First-principles data

## surface dissociation step SiClF2* + * → SiClF* + F* on Si/Ti-terminated Ti5Si3(0001)
r²SCAN+rVV10//rev-vdW-DF2 results
remark: the same calculation in rev-vdW-DF2 missed its lab check; run without spin, with rev-vdW-DF2's change with spin added; the program warned about an electronic state; no saddle was found on the path
peak energy of the proposed reaction pathway with respect to the adsorbed reactant: 0.63 eV